First-principles data

D019 Ti3Al (0001)/fcc Cu (111) interface by r²SCAN+rVV10 => work of separation 3.89 J/m², shortest distance across 2.39 Å, contact potential -0.630 eV
cubic ZnSe (111)A/orthorhombic Ca2Si (001) interface by r²SCAN+rVV10 => work of separation 1.29 J/m², shortest distance across 2.37 Å, interface dipole 1.35 eV
hexagonal Ti (10-10)/hexagonal MoC (10-10) interface by r²SCAN+rVV10 => work of separation 6.09 J/m², shortest distance across 1.98 Å, contact potential -1.38 eV
hexagonal WN (10-10)/TiO2 (100) [P42/mnm] interface by r²SCAN+rVV10 (remark: this method failed a lab check: work of separation) => work of separation 0.961 J/m²
orthorhombic K2S3 (010)/cubic SrO (100) interface by r²SCAN+rVV10 => work of separation 0.448 J/m², shortest distance across 2.69 Å, interface dipole -0.414 eV
C2/c CaAl4O7(100) on F-43m GaAs(100) by r²SCAN+rVV10 => work of separation 0.715 J/m², shortest distance across 1.85 Å, interface dipole -1.21 eV
tetragonal Mo2N (001)/rhombohedral Y2C (0001) interface by r²SCAN+rVV10 => work of separation 2.95 J/m², shortest distance across 2.48 Å, contact potential -0.313 eV
P-3m1 CaO2H2(0001) on P42/nmc HgI2(001) by r²SCAN+rVV10 => work of separation 0.183 J/m², shortest distance across 2.82 Å, interface dipole -0.198 eV
P63/mmc Ti2AlC(0001) on Cmcm ScSi(111) by r²SCAN+rVV10 => work of separation 3.46 J/m², shortest distance across 2.56 Å, contact potential 0.674 eV
tetragonal Ta3B2 (100)/monoclinic Nb6C5 (11-1) interface by r²SCAN+rVV10 => work of separation 4.26 J/m², shortest distance across 2.07 Å, contact potential -0.193 eV
Im-3m Na(110) on F-43m AlSb(110) by r²SCAN+rVV10 (remark: this method failed a lab check: work of separation) => work of separation 0.877 J/m²
cubic BaSnO3 (100)/hexagonal InGaO3 (11-20) interface by r²SCAN+rVV10 => work of separation 2.06 J/m², shortest distance across 1.92 Å, interface dipole -0.397 eV
Pnma MoGe2(001) on Fm-3m SrS(100) by r²SCAN+rVV10 (remark: this method failed a lab check: work of separation) => work of separation 0.760 J/m²
TiO2 (110) [P42/mnm]/orthorhombic Cs2P3 (001) interface, coincidence cell 3 by r²SCAN+rVV10 => work of separation 0.444 J/m², shortest distance across 3.00 Å, interface dipole 3.70 eV
interface between Tl (0001) and ZrC (001) (rock salt structure) by r²SCAN+rVV10 => work of separation 1.17 J/m², work of adhesion (at most twice the metal's surface energy) 0.938 J/m², contact angle 0 degrees, spacing 2.66 Å
cubic CsBr (110)/half-Heusler TaRuSb (110) interface by r²SCAN+rVV10 => work of separation 0.834 J/m², shortest distance across 2.79 Å, interface dipole -2.42 eV
Fm-3m KBr(100) on Fd-3m Si(110), fit 3 by r²SCAN+rVV10 => work of separation 0.223 J/m², shortest distance across 2.42 Å, interface dipole -1.25 eV
tetragonal Nb21S8 (110)/cubic TiN (100) interface by r²SCAN+rVV10 => work of separation 2.53 J/m², shortest distance across 2.06 Å, contact potential 0.690 eV
orthorhombic CoAsS (100)/cubic Si (100) interface, coincidence cell 2 by r²SCAN+rVV10 => work of separation 2.02 J/m², shortest distance across 2.30 Å, interface dipole 0.176 eV
tetragonal MgSiAs2 (110)/orthorhombic SrZnO2 (101) interface by r²SCAN+rVV10 => work of separation 0.808 J/m², shortest distance across 1.97 Å, interface dipole 1.55 eV
orthorhombic Pd3B (010)/monoclinic HfZrO4 (10-2) [ferroelectric hafnia (210)] interface by r²SCAN+rVV10 (remark: this method failed a lab check: work of separation) => work of separation 1.40 J/m²
cubic TbHg (100)/orthorhombic BiInO3 (110) interface by r²SCAN+rVV10 (remark: this method failed a lab check: work of separation) => work of separation 4.19 J/m²
hexagonal Be (10-10)/monoclinic Ta2O5 (110) interface by r²SCAN+rVV10 (remark: this method failed a lab check: work of separation) => work of separation 1.30 J/m²
cubic AlSb (110)/tetragonal CuInS2 (110) interface by r²SCAN+rVV10 => work of separation 0.745 J/m², shortest distance across 2.29 Å, interface dipole -0.411 eV
P4/mbm Ta3B2(110) on Fddd TiSi2(010) by r²SCAN+rVV10 => work of separation 4.00 J/m², shortest distance across 2.00 Å, contact potential -0.486 eV
tetragonal Cu2CdGeSe4 (001)/cubic BaSnO3 (100) interface by r²SCAN+rVV10 => work of separation 0.803 J/m², shortest distance across 1.95 Å, interface dipole -0.353 eV
cubic SrTiO3 (100)/tetragonal SnO2 (100) interface, coincidence cell 2 by r²SCAN+rVV10 => work of separation 0.939 J/m², shortest distance across 1.98 Å, interface dipole -1.20 eV
rhombohedral LaAlO3 (10-14)/palmierite-type Sr3V2O8 (01-12) interface by r²SCAN+rVV10 => work of separation 1.54 J/m², shortest distance across 2.08 Å, interface dipole 0.641 eV
Fm-3m Ir(110) on I4/mcm AgAuF4(110) by r²SCAN+rVV10 (remark: this method failed a lab check: work of separation) => work of separation 1.68 J/m²
P2/c ZnWO4(111) on I4/mmm CaO2(001) by r²SCAN+rVV10 => work of separation 0.455 J/m², shortest distance across 2.35 Å, interface dipole 0.00270 eV
Fm-3m Pt(111) on Fd-3m YRh2(111) by r²SCAN+rVV10 => work of separation 4.67 J/m², shortest distance across 2.65 Å, contact potential 2.18 eV
orthorhombic BiInO3 (010)/rhombohedral double perovskite Ba2BiSbO6 (11-20) interface by r²SCAN+rVV10 => work of separation 1.86 J/m², shortest distance across 2.00 Å, interface dipole 0.271 eV